We ran rev-vdW-DF2 on Ni(dmap)2 adsorbed on Ni/Si-terminated NiSi(111) (dmap: 1-dimethylamino-2-propoxide) (remark: some starts fell apart, so it may be short-lived) and found that its ΔZPE_ads is -0.01 eV, its net adsorbate charge (Bader partitioning of the electron density) is -0.94 e, its ΔΦ_ads at an area of 1.54 nm² per adsorbate is -1.71 eV and its largest harmonic frequency of the adsorbed species is 3080 cm^-1.
When an O vacancy near the interface of amorphous SiO2 on amorphous InGaZnO4 (model 2) (5.7 Å into the amorphous SiO2 from interface 1, at a site bonded to 2 Si) is calculated with HSE06 (remark: one site in one model; shallow levels aren't counted), the stable defect charge at EF − EV = 0, with EV that of a-InGaZnO4 is 2 e and the q at EF = E_CBM of amorphous InGaZnO4 is 0.00 e.
When sulfur on the Ni sublattice at the Σ3 (111)[1-10] symmetric tilt grain boundary in NiAl with the CsCl structure (with 3.52 solute atoms per square nanometre) is calculated with r2SCAN (remark: the solute changed the boundary's structure), the minimum S-Ni internuclear distance is 2.19 Å, the minimum S-Al internuclear distance is 2.33 Å, the S solute Bader net charge is -1.59 e and the normal expansion relative to the clean grain boundary is 0.31 Å.
We ran rev-vdW-DF2//r2SCAN+rVV10 on the reaction [CH3O]* + Hf(NMe2)4 → NMe2* + [CH3O]Hf(NMe2)3 (Hf(NMe2)4 = tetrakis(dimethylamido)hafnium) at a full inhibitor layer of trimethoxy(propyl)silane (bound by Si(nPr)(OMe)3 → SiC5H13O2* + CH3O*; 1.7 per nm²), less one molecule per cell, on bare TiN(100) surface (simulation cell cross-section 1.78 nm²) (remark: not checked against measurements; in the adsorbed product the ligand only bridges to the surface) and found that its reaction energy from the separated reactants to the adsorbed products is -0.87 eV.
We ran ωB97M-V//r2SCAN+rVV10 on the etch reaction HfF4(s) + 3 CH4(g) → HfF(CH3)3(g) + 3 HF(g) of crystalline HfF4 in C2/c (remark: only r2SCAN+rVV10 has a lab check's verdict) and found that its overall reaction energy per removed atom is 9.80 eV.
When an In atom (neighbours O at 2.16, 2.21, 2.23, 2.24 and 2.37 Å; H at 1.87 Å; nearest metal Ga at 3.12 Å; 1.87 Å from the defect) at interstitial H (charge -1; as H on metal; nearest metals In at 1.9 Å, In at 2.0 Å, Ga at 2.8 Å, Ga at 3.0 Å and In at 3.5 Å) in amorphous In-Ga-Zn oxide (In:Ga:Zn = 3:2:1) is calculated with HSE06 on r2SCAN geometries (remark: such values missed their lab check, which had only other elements; a learned potential made the glass; the structure isn't a minimum in HSE06; usually not the lowest form at this charge), the QCC C_Q for In-115 is 215 MHz and the quadrupolar asymmetry is 0.84.
We ran transition-state theory on rev-vdW-DF2//r2SCAN+rVV10 on the reaction SiHCl3(g) → SiHCl2* + Cl* (dissociative adsorption; SiHCl2 goes to the Sn atom and Cl to the Si atom) at the two atoms of one dimer (bare Si and bare Sn) on Si(001)-(2×1):H surface, apart from the reacting sites (periodic surface cell, 2.36 nm²) (remark: r2SCAN+rVV10 missed its lab check on barriers) and found that its log10 k (s⁻¹) for barrier crossing from the adsorbed state, 800 °C is 9.4 and its log10 k (s⁻¹) for barrier crossing from the adsorbed state, 1000 °C is 9.8.
When an antiparallel SnSe2 homobilayer switching from AbC AcB to AbC BaC stacking by interlayer sliding (+2% equibiaxial strain, bottom-up stacking notation, uppercase anions) is calculated with r2SCAN+rVV10 (remark: not checked against measurements), the maximum interlayer shear stress is 396 MPa, the monolayer C11^2D is 59.9 N/m and the monolayer C12^2D is 13.6 N/m.
We ran DD-r2SCAN on silicon-site rhenium in β-silicon nitride (N↑ − N↓ equivalent to 1 μB at q = 0 and 0 μB at q = -1) (remark: such values missed their lab check) and found that its spectral width of the emission at T = 0 K (e⁻ capture, initial q = 0) is 0.50 eV and its PL band width W(0 K) for hole capture by the -1 state is 0.50 eV.
When an O atom (bonded to 3 In and 1 Zn; to 2 In and 1 Zn without the defect; 3.46 Å from the defect) at an O vacancy holding one H (charge -1; as H on metal; the missing O was bonded to 2 In, 1 Ga and 1 Zn; nearest metals Zn at 1.8 Å, Ga at 1.9 Å, In at 2.0 Å, In at 2.6 Å and In at 3.8 Å) in low-density amorphous structure of InGaZnO4 at 5.24 grams per cubic centimetre is calculated with LAK on r2SCAN geometries (remark: such values missed their lab check; a learned potential made the glass; it may ionize in a larger cell; metals trap two of the electrons, and in HSE06 such forms are almost never as stable as charge +1), the ¹⁷O NMR quadrupolar coupling parameter C_Q is 2.08 MHz.
When Cu_Al-V_Al pair in monoclinic CuAl in C2/m, #12 (lattice parameter β = 125 deg) is calculated with RPBE (remark: the same calculation in r2SCAN missed its lab check on diffusion in compounds; its lowest form is Cu vacancy plus 2 × Cu on Al's site; a lower path may exist), the migration energy along a is 1.33 eV, the sum of defect formation energy and migration barrier along a, stoichiometric crystal at 300 °C is 2.44 eV, the migration barrier along the a axis relative to the lowest metastable state on the path is 1.18 eV, the activation energy for migration along [010] is 1.05 eV, the b-axis diffusion activation energy, E_f + Em, stoichiometric crystal at 300 °C is 2.15 eV and the activated-state energy for defect transport in the b direction, measured from the unreconstructed structure is 0.90 eV.
We ran HSE06 on r2SCAN geometries on an In atom (bonded to 5 O; 3.68 Å from the defect) at an O vacancy (charge +2; the missing O was bonded to 3 In; nearest metals In at 2.2 Å, In at 2.3 Å, In at 2.3 Å, In at 3.6 Å and In at 3.6 Å) in amorphous indium gallium oxide with an atomic In:Ga ratio of 3:1 (remark: such values missed their lab check, which had only other elements; a learned potential made the glass) and found that its QCC C_Q for In-115 is -259 MHz.
We ran ωB97M-V//ωB97X-D3(BJ) on the gas-phase dissociation InF3(NHMe2) → InF3 + HNMe2 (remark: not checked against measurements) and found that its bond dissociation energy at 0 K is 1.66 eV.
We ran PBE0-D3(BJ)//ωB97X-D3(BJ) on the gas-phase dissociation InHI2 → InHI + I (remark: not checked against measurements) and found that its bond dissociation energy at 0 K is 2.79 eV.
When the gas-phase reaction BH3 + H2S → BH2(SH) + H2 is calculated with r2SCAN-D4//PBE0-D3(BJ) (remark: not checked against measurements), the ΔrH(298 K) is -99.1 kJ/mol.
When the gas-phase ion-pair formation e⁻ + GaMe2(SMe) → GaMe(SMe)⁺ + CH3⁻ + e⁻ is calculated with ωB97M-V//ωB97X-D3(BJ) (remark: not checked against measurements), the reaction threshold energy from thermochemistry at 0 K is 9.50 eV.
When the gas-phase formation of MoOCl2I and HCl from MoOCl3 and HI by protonolysis is calculated with ωB97X-D3(BJ), the entropy of activation at 298 K and 1 bar (doublet pathway, from separated reactants) is -156.3 J/(mol K) and the vibrational zero-point component of Δ‡H on the doublet PES referenced to the separated reactants is -0.1 kJ/mol.
When a manganese interstitial in silicon (Si) (N↑ − N↓ equivalent to 4 μB at q = +1 and 3 μB at q = 0) is calculated with DD-r2SCAN (remark: such values missed their lab check), the vertical transition energy for radiative electron capture, initial charge state +1 is 0.25 eV, the E_abs for electron photoemission to the conduction band from q = 0 (vertical) is 0.41 eV, the vertical transition energy for radiative hole capture, initial charge state 0 is 0.74 eV and the vertical photoionization energy for hole emission from charge state +1 is 0.90 eV.
When the surface reaction ScCl3* + AlCl2* ⟶ AlCl3* + ScCl2* on the Al/Sc-terminated Al3Sc(111) slab is calculated with RPBE//rev-vdW-DF2 (remark: this method puts whole depositions too far uphill), the ΔE_rxn (species adsorbed separately) is 0.91 eV.
When hafnium-site osmium in monoclinic hafnia (N↑ − N↓ equivalent to 2 μB at q = 0 and 1 μB at q = -1) is calculated with DD-r2SCAN, the ΔQ (0/-1) is 1.60 amu^½ Å and the maximum displacement of any atom between the q = 0 and q = -1 geometries is 0.14 Å.
When C on Ti's site in tetragonal PbTiO3 in P4mm (with the pure elements as reservoirs) is calculated with r2SCAN with HSE06 band edges (remark: not checked against measurements), the formation energy with the Fermi level at midgap is 6.96 eV and the preferred defect charge q with the electron chemical potential at mid-gap is 0.00 e.
We ran LAK on r2SCAN geometries on an In atom (bonded to 5 O; 3.51 Å from the defect) at interstitial H (charge -1; as H on metal; nearest metals In at 1.8 Å, In at 1.9 Å, Ga at 2.8 Å, In at 3.4 Å and Ga at 3.5 Å) in a-InGaZnO (In:Ga:Zn = 2:1:1) (remark: such values missed their lab check, which had only other elements; a learned potential made the glass; usually not the lowest form at this charge) and found that its QCC C_Q for In-115 is -284 MHz.
We ran transition-state theory on optB88-vdW//r2SCAN+rVV10 (no better than guessing on published processes) on the initial uptake of tetrakis(tert-butoxo)hafnium after the inhibitor bis(dimethylamino)dimethylsilane (100 Pa; a full layer wherever it stays) on uncovered W(110) vs. NH2/NH-terminated amorphous Si3N4 (4.3 and 4.3 per nm² respectively) (precursor pressure of 10 Pa) (remark: r2SCAN+rVV10 missed its lab check on sticking probabilities; first steps on ideal surfaces, not a film's selectivity; one patch of a glass that a learned potential made; the slab has a lower form; this approach missed its lab check on selectivity; uptake on W(110) may be too high) and found that its log10 of the uptake rate ratio of W(110) to Si3N4 at 150 °C is -15.8, its log10 of the uptake rate ratio of W(110) to Si3N4 at 250 °C is -14.6 and its log10 of the uptake rate ratio of W(110) to Si3N4 at 350 °C is -12.6.
When gaseous InCl2(dmae) (name: dichloro(2-dimethylaminoethoxo)indium) is calculated with ωB97X-D3(BJ), the Hirshfeld partial charge on indium is 0.59 e, the per-atom Cl Hirshfeld charge is -0.28 e and the Hirshfeld charge on the 2-dimethylaminoethoxo ligand is -0.02 e.
We ran rev-vdW-DF2 on a substitutional Br impurity at a lattice site 2.1 Å beneath the (110) surface of Mo and found that its height of the bromine atom over the uppermost atoms of the pristine surface is -1.99 Å, its off-centre displacement of the bromine atom is 0.14 Å, its nearest Br–Mo separation is 2.57 Å, its AIM atomic charge q_Br is -0.61 e and its maximum displacement of the host atoms is 0.12 Å.
When an isolated neutral Sc–Ga atom pair (putative electronic ground state) is calculated with scalar-relativistic r2SCAN, the highest occupied molecular orbital (HOMO) energy at r = 0.2 Å is -4.02 eV, the highest occupied molecular orbital (HOMO) energy at r = 0.25 Å is -5.01 eV, the highest occupied molecular orbital (HOMO) energy at r = 0.3 Å is -5.35 eV, the highest occupied molecular orbital (HOMO) energy at r = 0.35 Å is -4.72 eV, the highest occupied molecular orbital (HOMO) energy at r = 0.4 Å is -5.05 eV and the highest occupied molecular orbital (HOMO) energy at r = 0.45 Å is -5.00 eV.
When the first intermediate in the aqueous cleavage of the Si-O bond of Si(OH)3-OAl(OH)3⁻ (a cluster model of a silicate of Al) by OH⁻ (3 further explicit waters, etchant at 1 mol/L, associative path; at this point: adduct) is calculated with B3LYP-D4/C-PCM (remark: continuum solvation is poor at so high a charge), the Si-O bond distance (bond to the leaving group) is 1.640 Å.
We ran r2SCAN on the Σ87 (11 -7 2)[11-2] symmetric tilt grain boundary in bcc W and found that its distance from the center of the largest interstitial hole to the nearest nucleus is 2.23 Å.
When an unsupported (100) film with a thickness of 1.23 nm, made of cubic silver (Ag) in Fm-3m, #225 (6 monolayers, 300 K, transport along [011]) is calculated with PBEsol on rescaled r2SCAN geometries (remark: not checked against measurements), the ballistic-limit G/W (chemical potential shift Δμ = -0.2 eV) is 13.5 G₀/nm, the ballistic-limit G/W (chemical potential shift Δμ = -0.1 eV) is 13.6 G₀/nm, the ballistic-limit G/W (chemical potential shift Δμ = +0.1 eV) is 14.2 G₀/nm and the ballistic-limit G/W (chemical potential shift Δμ = +0.2 eV) is 14.5 G₀/nm.
We ran rev-vdW-DF2//r2SCAN+rVV10 on H2 on clean MgO(100) (undissociated, 0.71 molecules/nm²) and found that its adsorbate binding energy Eb (more negative = stronger binding) is -0.05 eV.
We ran r2SCAN+rVV10 on the band of the skeletal bend at Ge bonded to three Ge and O (mixed with the Hf-O stretch of OH bonded to Ge and Hf; antisymmetric Hf-Cl stretch of Cl bonded to Hf; one mode per cell) at the reacting site after the step O-H* + HfCl4 → O-HfCl3* + HCl on OH/H-terminated Ge(100)-(2×1) (one of each per dimer, all OH on the same side of the dimer row) (supercell cross-section 1.3 nm²) (remark: not checked against measurements; this method's intensities are noisy on Si and Ge, and weak ones by twofold or more; the product may have lower forms) and found that its out-of-plane IR intensity per cell is 3.3 km/mol.
We ran harmonic transition-state theory on r2SCAN+rVV10//rev-vdW-DF2 on the elementary step CH3CH(CH3)CH2CH(CH3)CH3* + * → CH3CH(CH3)CH2C(CH3)CH3* + H* on Ru(10-15) (remark: the same calculation in rev-vdW-DF2 missed its lab check on barriers) and found that its log10 of the forward rate coefficient in s⁻¹ at 200 °C is 7.1, its log10 of the forward rate coefficient in s⁻¹ at 300 °C is 8.1, its log10 of the forward rate coefficient in s⁻¹ at 400 °C is 8.8, its lg(k_rev/s⁻¹) at 300 °C, site-normalised, unit coverages is 5.2 and its log10 of the reactive sticking probability at 300 °C is 0.0.